DFT results

Within at 0 K, r2SCAN, chalcopyrite GaCuS2 (space group No. 122) is found to have a largest linear electro-optic coefficient at constant strain of 2.14 pm/V, a maximum clamped n³r/ε (ε along the applied field) of 4.45 pm/V and a constant-strain EO figure of merit n³r in the most favorable direction of 43.2 pm/V.